DFT results

| Formula | Space group | System | Method | Theoretical E_gap [eV] |
|---|---|---|---|---|
| VPtGe | P2_1/m | - | HSE06 | 0.00 |
| NiPtAg2O4 | P2/m | +3% [010] uniaxial strain | HSE06 | 1.90 |
| sodium hydrogen difluoride (NaHF2) | Pnnm | - | DD-r²SCANH | 14.07 |
| Ba2CuNiO4 | C2/m | (001) in-plane biaxial strain of -3%, no out-of-plane cell relaxation | optB88-vdW | 0.27 |